Computed values

Th2CoC (space group Cmcm, no. 63), (010) slab | RPBE (remark: on the Th side of (010), nearest to Co and Th, at a higher saddle than the lowest, with the bond at 1.19 Å) | RPBE energy of the N2 dissociation transition state relative to the gas-phase molecule and clean surface 0.328 eV
K2MnAs2 (space group Ibam, no. 72), (010) slab | RPBE (remark: on (010), next to As, K and Mn, at a higher saddle than the lowest, with the bond at 1.95 Å) | RPBE energy of the N2 dissociation transition state relative to the gas-phase molecule and clean surface 3.491 eV